Simulation summary

[r²SCAN] Mo (molybdenum) in No. 229, ordered alloy with Zn on 1 of 16 Mo sites, neutral Mo15Zn supercell, space group Pm-3m, uniaxial tension along [100], transverse stresses relaxed: energy relative to the unstrained structure at 1% tensile strain = 1.6 meV per atom, energy relative to the unstrained structure at 2.5% tensile strain = 9.9 meV per atom, energy relative to the unstrained structure at 5% tensile strain = 37.2 meV per atom, energy relative to the unstrained structure at 7.5% tensile strain = 78.0 meV per atom, energy relative to the unstrained structure at 10% tensile strain = 129.0 meV per atom, energy relative to the unstrained structure at 12.5% tensile strain = 185.7 meV per atom
[r²SCAN] CoAl in Pm-3m, in tension along [100], other stresses relaxed (remark: run without spin, though a magnetic state lies lower at the highest stress): energy relative to the unstrained structure at 1% tensile strain = 0.9 meV per atom, energy relative to the unstrained structure at 2.5% tensile strain = 5.2 meV per atom, energy relative to the unstrained structure at 5% tensile strain = 18.8 meV per atom, energy relative to the unstrained structure at 7.5% tensile strain = 38.4 meV per atom, energy relative to the unstrained structure at 10% tensile strain = 62.6 meV per atom, energy relative to the unstrained structure at 12.5% tensile strain = 90.4 meV per atom
[r²SCAN] CaO (calcium oxide) in No. 225, pure shear stress on the (110) plane in the [1-10] direction (remark: past the first instability in r2SCAN): strain energy at 14% shear strain = 64.8 meV per atom, strain energy at 17.5% shear strain = 95.9 meV per atom, strain energy at 21% shear strain = 129.9 meV per atom, strain energy at 24.5% shear strain = 165.4 meV per atom, strain energy at 28% shear strain = 200.9 meV per atom, strain energy at 31.5% shear strain = 235.7 meV per atom
[r²SCAN] ZrAl3 in I4/mmm, D023 structure, in tension along [110], other stresses relaxed: energy relative to the unstrained structure at 1% tensile strain = 1.3 meV per atom, energy relative to the unstrained structure at 2.5% tensile strain = 7.6 meV per atom, energy relative to the unstrained structure at 5% tensile strain = 28.2 meV per atom, energy relative to the unstrained structure at 7.5% tensile strain = 58.7 meV per atom, energy relative to the unstrained structure at 10% tensile strain = 96.2 meV per atom, energy relative to the unstrained structure at 12.5% tensile strain = 138.1 meV per atom
[r²SCAN] InP (indium phosphide) in No. 216, ordered alloy with Cd on 1 of 8 In sites, electrically neutral F-43m cell of In7CdP8, tensile test along [111], fully relaxed apart from the imposed strain: energy relative to the unstrained structure at 1% tensile strain = 0.7 meV per atom, energy relative to the unstrained structure at 2.5% tensile strain = 4.4 meV per atom, energy relative to the unstrained structure at 5% tensile strain = 17.6 meV per atom, energy relative to the unstrained structure at 7.5% tensile strain = 39.7 meV per atom, energy relative to the unstrained structure at 10% tensile strain = 70.4 meV per atom, energy relative to the unstrained structure at 12.5% tensile strain = 108.5 meV per atom
[r²SCAN] Mo3Si (trimolybdenum silicide) in No. 223, Cr3Si-type crystal, [100] shear loading on (011), cell otherwise free to relax (remark: past the first instability in r2SCAN): strain energy at 28% shear strain = 365.7 meV per atom, strain energy at 29.7% shear strain = 401.9 meV per atom, strain energy at 31.5% shear strain = 440.7 meV per atom, strain energy at 35% shear strain = 513.1 meV per atom
[r²SCAN] CuBe intermetallic in No. 221, pure shear stress on the (110) plane in the [001] direction (remark: past the first instability in r2SCAN): strain energy at 14% shear strain = 73.7 meV per atom, strain energy at 17.5% shear strain = 108.9 meV per atom, strain energy at 21% shear strain = 147.7 meV per atom, strain energy at 24.5% shear strain = 187.4 meV per atom, strain energy at 28% shear strain = 226.3 meV per atom
[r²SCAN] Cu (copper) in No. 225, ordered alloy with Mo on 1 of 16 Cu sites, Cu15Mo (neutral, Im-3m), loaded in tension along [110] with the transverse and shear stresses relaxed (remark: run without spin, though a magnetic state lies lower at the highest stress): energy relative to the unstrained structure at 1% tensile strain = 0.5 meV per atom, energy relative to the unstrained structure at 2.5% tensile strain = 2.8 meV per atom, energy relative to the unstrained structure at 5% tensile strain = 9.5 meV per atom, energy relative to the unstrained structure at 6.2% tensile strain = 13.5 meV per atom, energy relative to the unstrained structure at 6.9% tensile strain = 15.6 meV per atom, energy relative to the unstrained structure at 7.5% tensile strain = 17.5 meV per atom